DFT results

OFR2 predicts that FeGa in P4/mmm has a density of 8.23 g/cm^3 and a total DOS at the Fermi energy of 0.21 per eV per atom.
r2SCAN predicts that Pd$_6$Zn$_2$Si in P$\bar{6}$2m, no. 189 has a density of 10.29 g/cm^3, a decomposition energy ΔE$_d$ (compound minus competing phases) of 41 meV/atom, a cohesive energy of the solid of 4.10 eV atom⁻¹ and a total DOS at the Fermi energy of 0.36 per eV per atom.
r2SCAN gives TmV$_{31}$C$_{31}$H in C2/m, no. 12 a density of 6.07 g/cm^3, a decomposition energy ΔE$_d$ (compound minus competing phases) of 95 meV/atom and a total DOS at the Fermi energy of 0.51 per eV per atom.
r2SCAN+rVV10 gives RaLa$_{24}$As$_{23}$ in P4/nnc, no. 126 a density of 6.84 g/cm^3, a decomposition energy ΔE$_d$ (compound minus competing phases) of 289 meV/atom, a cohesive energy of the solid of 5.08 eV atom⁻¹ and a total DOS at the Fermi energy of 0.33 per eV per atom.
r2SCAN gives LiCu$_4$Mg$_5$(SO$_4$)$_5$F$_5$ in P$\bar{1}$, no. 2 a density of 3.43 g/cm^3 and a decomposition energy ΔE$_d$ (compound minus competing phases) of 67 meV/atom.
r2SCAN+rVV10 gives Cs$_5$BiTaO$_3$ in Cmc2$_1$, no. 36 (spin-restricted) a density of 4.57 g/cm^3, a cohesive energy of the solid of 3.94 eV atom⁻¹ and a total DOS at the Fermi energy of 0.14 per eV per atom.
r2SCAN gives CsNb$_2$O$_5$ in Pnma, no. 62 a density of 5.10 g/cm^3, a decomposition energy ΔE$_d$ (compound minus competing phases) of 29 meV/atom, a cohesive energy of the solid of 6.21 eV atom⁻¹ and a total DOS at the Fermi energy of 0.17 per eV per atom.
r2SCAN gives SiSe in Pnma, no. 62 (spin-restricted) a density of 3.85 g/cm^3 and a cohesive energy of the solid of 3.55 eV atom⁻¹.
r2SCAN+rVV10 predicts that Pd$_2$Cd$_3$ in P2/m, no. 10 has a density of 10.49 g/cm^3, a decomposition energy ΔE$_d$ (compound minus competing phases) of 17 meV/atom, a cohesive energy of the solid of 2.95 eV atom⁻¹ and a total DOS at the Fermi energy of 0.31 per eV per atom.
r2SCAN predicts that Hf7TeO16 in C2 has a density of 9.16 g/cm^3, a decomposition energy ΔE$_d$ (compound minus competing phases) of 49 meV/atom and a cohesive energy of the solid of 7.26 eV atom⁻¹.
r2SCAN gives AgMg$_8$Cd$_7$Te$_{16}$ in P$\bar{4}$, no. 81 a density of 4.74 g/cm^3, a decomposition energy ΔE$_d$ (compound minus competing phases) of 28 meV/atom, a cohesive energy of the solid of 2.64 eV atom⁻¹ and a total DOS at the Fermi energy of 0.33 per eV per atom.
r2SCAN gives MgSc$_2$Se$_4$ in Imma, no. 74 a density of 4.40 g/cm^3, a decomposition energy ΔE$_d$ (compound minus competing phases) of 36 meV/atom and a cohesive energy of the solid of 4.64 eV atom⁻¹.
rev-vdW-DF2 gives BOBr in Pnma, no. 62 a density of 2.96 g/cm^3.
r2SCAN+rVV10 predicts that Ca$_4$YSbTe$_4$ in I4/m, no. 87 has a density of 4.64 g/cm^3, a decomposition energy ΔE$_d$ (compound minus competing phases) of 45 meV/atom and a cohesive energy of the solid of 4.37 eV atom⁻¹.
r2SCAN gives V3OsBe8 in P3m1 a density of 6.06 g/cm^3, a decomposition energy ΔE$_d$ (compound minus competing phases) of -22 meV/atom, a cohesive energy of the solid of 4.77 eV atom⁻¹ and a total DOS at the Fermi energy of 0.39 per eV per atom.
r2SCAN+rVV10 predicts that NaMoAs in R$\bar{3}$, no. 148 has a density of 5.09 g/cm^3, a decomposition energy ΔE$_d$ (compound minus competing phases) of 46 meV/atom, a cohesive energy of the solid of 3.76 eV atom⁻¹ and a total DOS at the Fermi energy of 0.45 per eV per atom.
r2SCAN predicts that Os$_2$Al$_2$Si in P4/mmm, no. 123 has a density of 11.46 g/cm^3, a cohesive energy of the solid of 6.15 eV atom⁻¹ and a total DOS at the Fermi energy of 0.304 per eV per atom.
r2SCAN+rVV10 gives AlPO$_4$ in P$\bar{1}$, no. 2 a density of 2.44 g/cm^3, a decomposition energy ΔE$_d$ (compound minus competing phases) of 32 meV/atom and a cohesive energy of the solid of 5.96 eV atom⁻¹. In experiments on AlPO4 (phase not stated), the density is 2.57 g/cm³ (single crystal).
r2SCAN predicts that LaBi$_2$Cu$_3$O$_3$Se$_3$ in Pmmn, no. 59 has a density of 8.11 g/cm^3, a decomposition energy ΔE$_d$ (compound minus competing phases) of -3 meV/atom and a cohesive energy of the solid of 4.25 eV atom⁻¹.
r2SCAN predicts that Fe$_2$TcTl in Cmcm, no. 63 has a density of 10.39 g/cm^3, a decomposition energy ΔE$_d$ (compound minus competing phases) of 116 meV/atom, a cohesive energy of the solid of 4.30 eV atom⁻¹ and a total DOS at the Fermi energy of 0.61 per eV per atom.
r2SCAN gives B-Ta2O5 in C2/c a density of 8.75 g/cm^3, a decomposition energy ΔE$_d$ (compound minus competing phases) of -112 meV/atom and a cohesive energy of the solid of 7.39 eV atom⁻¹. Experimentally, Ta2O5 (rhombic) has a density of 8.2 g/cm³ and a cohesive energy of 7.1745 eV per atom (0 K).
r2SCAN gives LiNi$_6$Ga$_5$O$_{16}$ in C2, no. 5 a density of 5.81 g/cm^3, a decomposition energy ΔE$_d$ (compound minus competing phases) of 24 meV/atom and a cohesive energy of the solid of 4.80 eV atom⁻¹.
r2SCAN+rVV10 gives CsY$_2$Te$_3$ in P6$_3$/mmc, no. 194 a density of 5.47 g/cm^3, a cohesive energy of the solid of 4.46 eV atom⁻¹ and a total DOS at the Fermi energy of 0.281 per eV per atom.
r2SCAN predicts that Cu$_3$Al$_7$O$_{12}$ in P$\bar{3}$1m, no. 162 has a density of 4.55 g/cm^3, a decomposition energy ΔE$_d$ (compound minus competing phases) of 64 meV/atom and a cohesive energy of the solid of 5.91 eV atom⁻¹.
r2SCAN predicts that Li$_2$Zn$_5$As$_4$ in P$\bar{4}$2m, no. 111 has a density of 5.25 g/cm^3, a decomposition energy ΔE$_d$ (compound minus competing phases) of 27 meV/atom, a cohesive energy of the solid of 2.41 eV atom⁻¹ and a total DOS at the Fermi energy of 0.04 per eV per atom.
r2SCAN gives Ba$_3$Ir$_2$O$_9$ in P6$_3$/mmc, no. 194 a density of 7.30 g/cm^3, a decomposition energy ΔE$_d$ (compound minus competing phases) of 35 meV/atom and a cohesive energy of the solid of 5.16 eV atom⁻¹.
r2SCAN predicts that LaMoO$_4$Cl in Pc, no. 7 has a density of 4.93 g/cm^3, a decomposition energy ΔE$_d$ (compound minus competing phases) of -36 meV/atom and a cohesive energy of the solid of 5.96 eV atom⁻¹.
PBEsol gives Y$_2$Zr$_2$O$_7$ in Fd$\bar{3}$m, no. 227 a density of 5.53 g/cm^3 and a decomposition energy ΔE$_d$ (compound minus competing phases) of 63 meV/atom.
r2SCAN predicts that NiIrSb$_2$ in Pnnm, no. 58 has a density of 11.14 g/cm^3, a cohesive energy of the solid of 4.50 eV atom⁻¹ and a total DOS at the Fermi energy of 0.41 per eV per atom.
r2SCAN gives Be$_3$N$_2$ in R$\bar{3}$c, no. 167 a density of 2.76 g/cm^3 and a cohesive energy of the solid of 5.18 eV atom⁻¹. In experiments on Be3N2 (cubic, Ia-3), the density is 2.71 g/cm³.
r2SCAN+rVV10 gives MgAl$_6$As$_4$Se$_4$ in I$\bar{4}$2m, no. 121 a density of 3.73 g/cm^3, a decomposition energy ΔE$_d$ (compound minus competing phases) of 13 meV/atom and a cohesive energy of the solid of 4.00 eV atom⁻¹.
r2SCAN gives K$_3$HgInS$_4$ in P2$_1$2$_1$2$_1$, no. 19 a density of 3.57 g/cm^3, a decomposition energy ΔE$_d$ (compound minus competing phases) of 23 meV/atom and a cohesive energy of the solid of 2.97 eV atom⁻¹.